Within r2SCAN+rVV10+SOC, LaIrGa2 (Cmcm, orthorhombic) (remark: doubtful: it includes the strain energy of another functional's geometry) is found to have a ΔEf of -0.8 eV atom⁻¹.
Within HSE06, K2H2Te (C2/c, monoclinic) is found to have a ΔEf of -0.7 eV atom⁻¹.
Within PBEsol, VCrN (P-31m) is found to have a ΔEf of -0.8 eV atom⁻¹.
Mn6SSeTe4 (P3m1) was studied in MS0 (remark: doubtful: it includes the strain energy of another functional's geometry), where its ΔEf equals -0.5 eV atom⁻¹.